Simulation summary

Task: estimate the r2SCAN+rVV10 result for an isolated Mg atom on Ru(0001) precovered with 1 ML of fcc-site H.
Answer: minimum adatom–H distance in the ground-state adsorption geometry 2.01 Å, zad − z_top(clean) at the lowest-energy site 1.17 Å, Bader charge at the most stable site 1.35 e and adatom local spin magnetic moment, magnitude, by Hirshfeld analysis at the energetically most favourable site 0.19 μB